Computed values

| compound | space group | system | method | remark | result |
|---|---|---|---|---|---|
| diamond cubic Si | Fd-3m | S on Si's site next to a vacancy of Si, charge +1, spin 1/2, about Cs symmetry, nucleus: S with 3 Si at 2.31 to 2.32 Å, part of the defect, 4.03 Å from the atom with the most spin | DD-PBE0 on HSE06 geometries | rough, as it's sensitive to the k-mesh; the isotropic part lacks core polarization | ³³S hfcc a_iso 2.63 MHz; anisotropic ³³S hyperfine parameter b (A∥ = a + 2b) 0.32 MHz |
| single H atom inserted into amorphous WN | - | averaged over cells, excluding ZPE | r2SCAN | not checked against measurements; for H in metallic glasses such barriers are mostly above the measured ones; a learned potential made the glass | per-atom permeation barrier relative to gaseous H₂ 1.28 eV; activation barrier for diffusion 1.64 eV |
| the reaction SiH2N(CH3)2* → N(CH3)2* + SiH2* on Si-terminated PtSi(011) (axes b < a < c) | - | - | harmonic transition-state theory on r2SCAN+rVV10//rev-vdW-DF2 | the same calculation in rev-vdW-DF2 missed its lab check on barriers | log10 of the forward rate constant in s⁻¹ at 200 °C 7.1; log10 of the forward rate constant in s⁻¹ at 300 °C 8.2; log10 of the forward rate constant in s⁻¹ at 400 °C 9.0; log10 of the backward rate constant in site⁻¹ s⁻¹ at 300 °C and unit coverages 6.8 |
| a-SiO₂ (normal density, bond-switching model) | - | one CO molecule, at the bottleneck of one simulation cell, within a ring of 8 Si and 8 O, centered 2.41 Å from the nearest atom of the unperturbed glass, shortest contact C···O 2.49 Å | r2SCAN+rVV10 | not checked against measurements; the glass is a bond-switching model | permeation barrier (highest point on the lowest-barrier path through the glass, relative to the free gas) 0.62 eV; diffusion barrier (highest point on the lowest-barrier path through the glass, relative to the lowest-energy site) 0.95 eV; zero-point energy correction to the permeation barrier 0.06 eV |
| reaction Mo((CH3)3CN)2(N(CH3)2)(NH2)* → Mo((CH3)3CN)2(N(CH3)2)* + NH2* on Mo/N-terminated β-Mo2N(001) | - | - | r2SCAN+rVV10//rev-vdW-DF2 | this method puts whole depositions too far uphill; the program warned about an electronic state | reaction energy for separately adsorbed reactants and products 0.63 eV |
| gas-phase reaction [Zr(SMe)4]2 → 2 Zr(SMe)4 | - | - | ωB97M(2)//PBE0-D3(BJ) | not checked against measurements | enthalpy of dissociation at 298 K 207.8 kJ mol⁻¹ |
| the 180° domain wall on (10-10) in wurtzite AlN | - | the zigzag inversion boundary IDB*, at +1% biaxial strain across the polar axis | LDA on r2SCAN+rVV10 geometries | not checked against measurements | domain wall formation energy per unit area 252.1 mJ/m²; ΔE‡ for a one-step displacement of the whole domain wall, per wall area 461.8 mJ/m² |
| bare Cu(111) surface | - | C atom (bonded to H, C and N; 3.0 Å above the adsorbate-free surface's top heavy atom) of intact adsorbed imidazole, surface concentration Γ = 1.14 nm⁻² | PBEsol ΔSCF on r2SCAN+rVV10 geometries | its lab check passed, but had no case like this; the hole is probably overscreened in this small cell | C 1s core-level binding energy (CLBE, Fermi-level reference, aligned to one measured peak) 285.79 eV |
| bare Ru(0001) surface | - | surface Ru atom (bonded to 9 Ru, and to O of the adsorbate; 0.1 Å above the adsorbate-free surface's top heavy atom) beside intact adsorbed N2O, surface concentration Γ = 0.99 nm⁻² | r2SCAN on r2SCAN+rVV10 geometries | at best metastable, as a reacted form is lower | Bader charge on Ru in the ground state 0.21 e; final-state Bader charge of Ru, including the core-hole charge -0.09 e |
| glassy InGaZnO₄ | - | O atom (bonded to 1 Ga and 2 Zn; to 1 In, 1 Ga and 2 Zn without the defect; 3.58 Å from the defect) at interstitial H (charge -1; as H on metal; nearest metals Zn at 1.7 Å, Zn at 1.8 Å, Ga at 3.0 Å, Ga at 3.0 Å and Zn at 3.2 Å) | r2SCAN | such values missed their lab check; a learned potential made the glass; usually not the lowest form at this charge; the sign means little, as η is near 1 | ¹⁷O C_Q -2.42 MHz; electric-field-gradient (EFG) asymmetry η 0.91 |
| platinum | Fm3̄m | S atom adsorption on the (111) surface, S in an hcp hollow at the {100}-microfaceted (A) step of unreconstructed (557), coordinated to 2 step-edge Pt and 1 terrace Pt, terrace width 13.6 Å, S spacing 8.3 Å along the step | PBEsol | not checked against measurements | ΔE vs. lowest-energy terrace site -0.15 eV |
| tantalum metal | Im3̄m | under uniaxial tension along [211], all other stress components relaxed | r2SCAN | not checked against measurements; the crystal gives way abruptly | engineering tensile strain at peak stress 16.2 % |
| amorphous Al2O3 with 7.2 OH per nm² | - | intact adsorbed InMe3, coverage 0.90 per nm² | r2SCAN on r2SCAN+rVV10 geometries | one small patch, and a learned potential made the glass; the surface is metastable, as it has a lower form; at best metastable, as a reacted form is lower; a bond of the surface opens | adsorbate-induced vacuum level shift relative to the adsorbate-free surface 0.41 eV |
| two H at a single O vacancy site in amorphous In Zn oxide with In and Zn in the atomic ratio 5:1 | - | per-site values, averaged | HSE06 | a learned potential made the glass; not checked against measurements | reaction energy (eV/H) for vacancy filling from gaseous H₂, empty q = +2, filled q = 0, Fermi level pinned at the CBM, negative = favorable 0.68 eV; reaction energy (eV/H) for vacancy filling from gaseous H₂, empty q = 0, filled q = 0, Fermi level pinned at the CBM, negative = favorable 0.06 eV |
| rutile-type TiO₂ with 1 Gd and 1 Ta substituted on the Ti sublattice per 8-formula-unit cell | - | lowest in energy of the arrangements tried, relaxed to σ_ij = 0, P1 space group, indexed on the ideal rutile cell with a ≤ b | PBEsol on r2SCAN+rVV10 geometries | not checked against measurements | site-averaged aa component of the Ta Born effective charge tensor 6.76 e; average Born effective charge of Ta along the b axis 6.99 e; site-averaged BEC of Ta along c 8.48 e; site-averaged aa component of the O Born effective charge tensor -2.81 e; average Born effective charge of O along the b axis -2.80 e; site-averaged BEC of O along c -3.40 e |
| amorphous In-Ga oxide (In:Ga = 1:2) | - | O atom (bonded to 2 In and 1 Ga; 3.92 Å from the defect) at an O vacancy (charge +2; the missing O was bonded to 1 In and 2 Ga; nearest metals Ga at 2.1 Å, In at 2.1 Å, Ga at 2.2 Å, Ga at 2.6 Å and Ga at 3.4 Å) | LAK on r2SCAN geometries | such values missed their lab check; a learned potential made the glass; includes a lasting rearrangement of the glass | ¹⁷O C_Q 5.00 MHz |
| an O vacancy with added H near the interface of SiO2 on 4H-SiC(11-20) | - | 0.6 Å into the amorphous SiO2 from interface 1 | HSE06 | one site in one model; the passivant doesn't stay bonded at the defect | M_tot (spin) for charge state -1 0.00 μB; H–O bond length, the shortest bond of the H atom, in charge state -1 0.981 Å; IAO atomic charge of H for the defect in charge state -1 0.38 e |
| pristine monoclinic HfO₂(1̄11) | - | C atom (bonded to 3 H and N; C-N 1.48 Å) of intact adsorbed SiMe3(NMe2), surface concentration Γ = 0.76 nm⁻² | HSE06 ΔSCF on r2SCAN+rVV10 geometries | its lab check passed, but had no case like this | C 1s core ionization energy (relative to the vacuum level of the surface with no adsorbate, calibrated using one experimental peak) 291.06 eV |
| bare (001) face of TiSi₂ in the C54 structure versus a-HfO₂ with an areal OH density of 6.7 nm⁻² | - | initial uptake of tetrakis(dimethylamido)hafnium after the inhibitor pyridine (100 Pa; a full layer wherever it stays), precursor partial pressure 10 Pa | transition-state theory on rev-vdW-DF2//r2SCAN+rVV10 (no better than guessing on published processes) | this method missed its lab check on sticking probabilities; first steps on ideal surfaces, not a film's selectivity; one patch of a glass that a learned potential made; the slab has a lower form; this approach missed its lab check on selectivity; uptake on TiSi2(001) is rough | log10 of the uptake rate ratio, TiSi₂(001) versus HfO₂, 150 °C -32.7; log10 of the uptake rate ratio, TiSi₂(001) versus HfO₂, 250 °C -28.6; log10 of the uptake rate ratio, TiSi₂(001) versus HfO₂, 350 °C -25.6 |
| dissociative electron ionisation of an isolated CH₂F₂ molecule into CH₂F⁺, atomic fluorine and 2 outgoing electrons | - | - | r2SCAN-D4//ωB97X-D3(BJ) | - | thermochemical onset at 0 K 14.19 eV |
| gas-phase ion-pair dissociation e⁻ + FCO → CF⁺ + O⁻ + e⁻ | - | - | B2GP-PLYP-D3(BJ)//ωB97X-D3(BJ) | not checked against measurements | thermochemical onset at 0 K 14.72 eV |
| amorphous In-Ga-Zn oxide (In:Ga:Zn = 4:2:3) | - | Zn atom (bonded to 5 O; 2.29 Å from the defect) at an O vacancy holding one H (charge -1; as H on metal; the missing O was bonded to 2 In and 2 Zn; nearest metals In at 2.1 Å, Zn at 2.2 Å, Zn at 2.3 Å, In at 2.4 Å and In at 2.8 Å) | r2SCAN | such values missed their lab check; a learned potential made the glass; it may ionize in a larger cell; metals trap two of the electrons, and in HSE06 such forms are almost never as stable as charge +1 | ⁶⁷Zn NMR quadrupolar coupling parameter C_Q 20.9 MHz; electric-field-gradient (EFG) asymmetry η 0.33 |
| gas-phase reaction TiCl4 + NH3 → TiCl3(NH2) + HCl | - | - | PBE0-D3(BJ) | - | transition-state imaginary wavenumber (magnitude) 598 cm⁻¹; N···H separation in the TS structure for the bond undergoing scission 1.391 Å; Ti···Cl separation in the TS structure for the bond undergoing scission 3.113 Å; interatomic distance between chlorine and hydrogen in the transition state, for the bond that forms 1.465 Å; interatomic distance between titanium and nitrogen in the transition state, for the bond that forms 1.953 Å |
| Pca2_1 Hf₀.₅Zr₀.₅O₂:W with 12.5% W and 6.25% charge-compensating vacancies, both on the cation sublattice | - | fully relaxed, single Zr₁₄Hf₁₂W₄O₆₄ SQS | r2SCAN+rVV10 | not checked against measurements; the polar phase is strongly distorted; uncertain, as one strain is very soft | Hill-averaged bulk modulus 155 GPa; Hill-averaged shear modulus 68 GPa |
| Y-doped ferroelectric orthorhombic ZrO₂ (Pca2_1, 12.5% of cation sites) with charge-compensating vacancies on 3.12% of the O sites and the dopants successively filling adjacent cation planes perpendicular to the a axis | - | relaxed lattice, Zr₂₈Y₄O₆₂ simulation cell | LDA | the polar phase is strongly distorted | tr(ε^S)/3 (static, relative) 27.0; mean high-frequency relative permittivity 5.31; static dielectric constant along the long a axis at fixed strain 22.0; κ along b (static, fixed strain) 29.3; clamped static relative permittivity along the polar axis c 29.7 |
| one adsorbed H atom on an Al(111) substrate | - | - | r2SCAN+rVV10 | - | distance to the closest Al atom at the transition state for the easiest surface hop 1.66 Å; height above the topmost atom of the clean surface at the saddle point of the lowest-barrier hop 1.50 Å; adatom spin moment magnitude (Hirshfeld) at the lowest-barrier hopping saddle point 0.00 μB |
| interstitial H in amorphous In-Ga oxide (In:Ga = 1:5) | - | charge -1, with H bonded to Ga at 1.58 Å, Ga at 2.11 Å, and 2.34 Å from the nearest O | r2SCAN | a learned potential made the glass; this method's wavenumbers just missed their lab check | highest harmonic vibrational frequency of H 1892 cm⁻¹; QTAIM charge of H -0.47 e |
| C2H5SH adsorbed on the clean GaN(101̄0) surface | - | molecularly adsorbed at 1.01 per nm² | r2SCAN+rVV10 | at best metastable, as a reacted form is lower in r2SCAN+rVV10 | shortest S_ads–Ga_surf bond distance 2.46 Å; maximum adsorption-induced S–C bond length change 0.014 Å |
| amorphous In-Ga-Zn oxide (In:Ga:Zn = 2:1:1) | - | In atom (bonded to 6 O at 2.09 to 2.35 Å), defect-free, quenched sample 5 | r2SCAN | such values missed their lab check, which had only other elements; a learned potential made the glass; the sign means little, as η is near 1 | indium-115 quadrupolar coupling C_Q 177 MHz; electric-field-gradient (EFG) asymmetry η 0.95 |
| 4-atom Cu cluster on bare bixbyite In2O3(111) | - | lowest-energy 3D or upright configuration | r2SCAN+rVV10 | - | shortest Cu-Cu bond length in the cluster 2.34 Å; shortest interatomic distance to O in the surface 1.83 Å; cluster net charge from Bader analysis 1.14 e; Hirshfeld net spin population N↑ − N↓ of the cluster 0.0 μB; metal–support adhesion energy of the whole cluster, with the free cluster held in its adsorbed shape (positive if bound) 6.02 eV |
| thermal ALD of Rh on Rh(111) from [RhCl(CO)2]2, then N2H4 | - | doses: 10 Pa for 2 s then 100 Pa for 10 s, with 5 s purges | a mean-field microkinetic model on r2SCAN+rVV10//rev-vdW-DF2 (worse than guessing on published processes) | this model missed its lab check; the model has no sink for the precursor's carbon, so any that stays limits growth; the slab's lower magnetic state isn't used; unlimited, CVD-like growth from an endless supply of gas | net growth per cycle (GPC) of Rh at 400 °C 20 atoms/nm² |
| cleavage of surface-bound OH into adsorbed H and O atoms on the Ru/Si-terminated (110) facet of RuSi (isostructural with CsCl) | - | - | harmonic transition-state theory on r2SCAN+rVV10//rev-vdW-DF2 | the same calculation in rev-vdW-DF2 missed its lab check on barriers | log10 of the forward rate constant in s⁻¹ at 200 °C 1.7; log10 of the forward rate constant in s⁻¹ at 300 °C 3.5; log10 of the forward rate constant in s⁻¹ at 400 °C 4.9; log10 of the backward rate constant in site⁻¹ s⁻¹ at 300 °C and unit coverages 1.7 |